Simulation summary

[DFT-r2SCAN] amorphous gallium-zinc oxide (1:1 Ga:Zn), Ga atom (bonded to 4 O; 3.16 Å from the defect) at an O vacancy holding one H (charge -1; as H on metal; the missing O was bonded to 2 Ga and 1 Zn; nearest metals Ga at 1.9 Å, Zn at 2.1 Å, Ga at 2.6 Å, Zn at 3.0 Å and Zn at 3.1 Å) (remark: not checked against measurements; a learned potential made the glass; metals trap two of the electrons; without the cell's charged background, about 0.2 eV higher per unit of positive charge; with the core hole its sign may differ): initial-state contribution to the Ga 1s binding energy shift from the average over Ga atoms in the defect-free film = -0.06 eV, ΔE_B(Ga 1s, initial state) with respect to the same site in the defect-free cell = -0.05 eV
[r2SCAN-D4/SMD//B3LYP-D4] aqueous cleavage of the Si-C bond of SiH-CH2 at a corner of the cage Si4(CH2)6, whose other corners bear H (a cluster model of SiC) by HF, 3 additional explicit water molecules, 1 M etchant, direct pathway without adduct formation (remark: this method missed its lab check): relative Gibbs energy of the pre-reactive complex (25 °C, separated reactants as zero) = 26.7 kJ/mol, Gibbs energy of the first transition state relative to the separated reactants, 2 H transfers, 25 °C = 170.1 kJ/mol, free energy of the intermediate before bond cleavage with respect to the isolated reactants at 25 °C = 170.4 kJ/mol, Gibbs energy of the second transition state relative to the separated reactants (Si-F forms and Si-C breaks, 25 °C) = 184.3 kJ/mol, relative Gibbs energy of the post-reaction complex (25 °C, separated reactants as zero) = -62.7 kJ/mol
[HSE06 on r2SCAN geometries] amorphous indium-zinc oxide (1:3 In:Zn), O atom (bonded to 1 In and 3 Zn; 3.58 Å from the defect) at interstitial H (charge -1; as a hydroxyl; nearest metals Zn at 2.4 Å, Zn at 2.9 Å, In at 2.9 Å, Zn at 2.9 Å and In at 3.0 Å) (remark: such values missed their lab check; a learned potential made the glass; it may ionize in a larger cell; metals trap two of the electrons, and in HSE06 such forms are almost never as stable as charge +1; includes a lasting rearrangement of the glass): ¹⁷O QCC (C_Q) = 2.57 MHz
[DFT-HSE06] beta-Ga2O3 [C2/m], Fe incorporated on the Ga sublattice next to F incorporated on the O sublattice (FeGa–FO), charge +1, spin 5/2, on the O site with 3 Ga at a mean 1.91 Å and the Ga site with 6 O at a mean 2.00 Å, about C1 symmetry, nucleus: O with 2 Ga at 1.84 to 1.96 Å and 1 Fe at 1.93 Å, 1.93 Å from the atom with the most spin: a_iso(¹⁷O) = -13.8 MHz, anisotropic ¹⁷O hyperfine coupling constant b (A∥ = a + 2b) = -2.54 MHz, nuclear quadrupole coupling constant of ¹⁷O = 4.47 MHz, asymmetry parameter of the electric-field-gradient (EFG) tensor = 0.67, atomic spin population (Voronoi partitioning) = 0.149 electrons, site-projected net spin of s character (PAW sphere) = 0.009 electrons
[rev-vdW-DF2] Zn(C2H5)2Cl_ads on tungsten (110) (remark: a bond is so stretched that an adsorbate may be little more than its pieces; some starts fell apart, so it may be short-lived): q_Bader(ads) = -0.48 e, adsorption-induced work function shift Δφ for a surface area of 1.14 nm² per adsorbate = -0.87 eV, highest harmonic wavenumber of the adsorbate = 3012 1/cm
[r2SCAN+rVV10] amorphous phase of GeO2, reaction Ge-O + HCl → Ge-Cl + H-O of one molecule with one Ge-O bond, at a single typical bond 1.75 Å long, where the attacked germanium has 4 Ge–O bonds and the leaving oxygen has 2 O–Ge bonds 126° apart, ahead of the molecule's arrival (remark: a learned potential made the glass): q_Bader(attacked Ge) = 2.52 e, AIM charge on the departing oxygen atom = -1.23 e
[HSE06 on r2SCAN geometries] Ga-doped MgZnO2 (Pmc2₁), 6.25% Ga_Zn, 1.3×10²¹ cm⁻³, non-SOC calculation, ordered alloy host at its undoped r2SCAN lattice constants, periodic neutral impurity array (remark: this method missed its lab check): calculated shift in band-gap energy when the undoped host is given as many electrons, balanced by a uniform positive background charge = -0.164 eV, shift of the absorption edge to higher energy in the dopant-free host with the same number of extra electrons in jellium = 0.994 eV, optical effective mass of the undoped host with the same number of electrons added in a jellium background = 0.473 mₑ, unscreened ħω_p (undoped host, same electron count, jellium background) = 1.96 eV
[DFT-r2SCAN] amorphous gallium-zinc oxide (1:2 Ga:Zn), O atom (bonded to 1 Ga and 3 Zn; 3.96 Å from the defect) at interstitial H (charge +1; as a hydroxyl; nearest metals Ga at 2.4 Å, Zn at 2.4 Å, Zn at 2.5 Å, Zn at 2.9 Å and Zn at 3.0 Å) (remark: such values missed their lab check; a learned potential made the glass; includes a lasting rearrangement of the glass; the sign means little, as η is near 1): ¹⁷O QCC (C_Q) = 2.75 MHz, EFG tensor asymmetry = 0.91
[rev-vdW-DF2] CH3 adsorbate on Rh(211) predosed with 1.7 hfac per square nanometre, 1.78 nm² cell, hfac: hexafluoroacetylacetonate (remark: the layer has a lower arrangement that the search missed; the search may have missed a lower arrangement of the layer): closest C(ads)–Rh(surf) contact = 2.10 Å, closest H(ads)–Rh(surf) contact = 1.94 Å, d_max(C-H) within the adsorbate = 1.15 Å
[r2SCAN+rVV10] single cobalt adatom on the (111) surface of platinum with quarter-monolayer nitrogen coverage (remark: this method missed its lab check on metal adatoms; the program warned about an electronic state; the added element's arrangement is assumed): ΔE_ads from the free atom (negative = exothermic) = -3.919 eV
[ωB97X-D3(BJ)] gaseous Zn(allyl)2⁻, doublet, anion of: bis(allyl)zinc: zero point energy (ZPE) = 3.728 eV
[DD-PBE0 on HSE06 geometries] monoclinic HfO2 [P2_1/c], Zr incorporated on the Hf sublattice next to La incorporated on the Hf sublattice (ZrHf–LaHf), charge +2, spin 3/2, about C1 symmetry, nucleus: Hf with 7 O at 2.00 to 2.30 Å, 7.45 Å from the atom with the most spin (remark: the isotropic part lacks core polarization): Hf-177 isotropic HFCC = -7.58 MHz, ¹⁷⁷Hf anisotropic hyperfine parameter b (A∥ = a + 2b) = 0.41 MHz
[r2SCAN with semicore states] amorphous In-Ga oxide (In:Ga = 3:1), O atom (bonded to 4 In at 2.11 to 2.28 Å), defect-free, quenched sample 6 (remark: such values missed their lab check; a learned potential made the glass): ¹⁷O QCC (C_Q) = -1.26 MHz
[r2SCAN+rVV10 on rev-vdW-DF2 geometries] 4H-SiC(0001), with one OH on each top Si atom, ordered monolayer of the aminosilane C16H37NSi (O-H* + R-SiMe2(NMe2) → O-SiMe2R* + HNMe2, R = dodecyl), areal density 2.04 nm⁻², 1-molecule supercell (remark: this kind of calculation missed its lab check; on the hexagonally stacked one of this polytype's two terraces; such changes were mostly too negative; the uncoated slab has two close forms, which differ in work function): work function change upon coating (vacuum level shift, no band bending) = 0.09 eV
[HSE06 on r2SCAN geometries] amorphous In-Ga-Zn oxide (In:Ga:Zn = 3:2:1), O atom (bonded to 2 In and 1 Ga; 3.78 Å from the defect) at interstitial H (charge +1; as a hydroxyl; nearest metals In at 2.6 Å, In at 2.6 Å, Ga at 2.6 Å, Ga at 2.7 Å and In at 3.0 Å) (remark: such values missed their lab check; a learned potential made the glass; the sign means little, as η is near 1): ¹⁷O QCC (C_Q) = -3.73 MHz
[HSE06 ΔSCF on r2SCAN+rVV10 geometries] pristine am-Al2O3 surface, N atom (bonded to H and 2 C, and to Al of the surface) of intact adsorbed HNMe2, surface coverage 0.90 nm⁻² (remark: one small patch, and a learned potential made the glass): N 1s core ionization energy (relative to the vacuum level of the surface with no adsorbate, calibrated using one experimental peak) = 406.89 eV